1. vanadium tantalum niobium oxide V₂TaNbO₈ (Cmm2), neutral Nb-on-vanadium antisite (site 2 of 2), 24-site supercell: DFT-PBEsol density of states within about 0.4 eV of the Fermi energy 0.412 states/eV per atom, spin polarization ratio near the Fermi energy 43.70 %, cell spin magnetic moment 7.66 μ_B, largest local spin magnetic moment μ_spin 1.847 μ_B
2. Ta₂Nb₅ intermetallic (I4/mmm), (110) surface, slab thickness = 4.6 Å: N12 electron work function 4.21 eV
3. Al₄B₂As₃Sb₃ (Cm), Se incorporated on the As sublattice (next to 1 B), 11.1% Se doping: DFT-PBEsol calculated energy of the lowest unoccupied state relative to the highest occupied state 0.000 eV
4. Ta3NbW5 (Imm2): DFT-HSE06 calculated band gap 0.00 eV
5. V2CoNi2Si4 (P3m1), neutral Ni vacancy (next to 7 Si and 1 V), 36-atom cell: mBEEF (remark: doubtful) density of states within about 0.4 eV of the Fermi energy 0.568 states/eV per atom
6. gold copper indium telluride AuCuIn₂Te₄ (I4̄): DFT-r2SCAN calculated energy of the lowest unoccupied state relative to the highest occupied state 0.064 eV
7. wurtzite-stannite Cu₂ZnSiSe₄, Cd incorporated on the Zn sublattice, on 1 of 4 sublattice sites: DFT-PBEsol calculated largest eigenvalue gap in the neighborhood of the Fermi level 0.454 eV, calculated energy of the lowest unoccupied state relative to the highest occupied state 0.454 eV; vs measured: undoped Cu2ZnSiSe4 (wurtz-stannite, Pmn21): band gap = 2.2 eV (300 K, indirect)
8. Sc2PdAg (P4/mmm), (110) surface, 7.0 Å film: DFT (LDA) (remark: doubtful: the k-mesh, or the interpolation on it, may be too coarse) density of states within about 0.2 eV of the Fermi energy 0.994 states/eV per atom